Simulation summary

1. ordered Cd0.25Hg0.75Se in #31, Te-on-Se substitution (Te_{Se}) (site 1 of 3), 1-in-16 replacement: hybrid DFT (HSE06) theoretical largest energy gap near the Fermi level 0.236 eV, theoretical energy gap between occupied and unoccupied states 0.236 eV
2. AlGa5P4Sb2 in #25, Ge-on-P substitution (Ge_{P}) (next to 4 Ga), 1-in-8 replacement: hybrid DFT (HSE06) theoretical largest energy gap near the Fermi level 0.463 eV, theoretical energy gap between occupied and unoccupied states 0.000 eV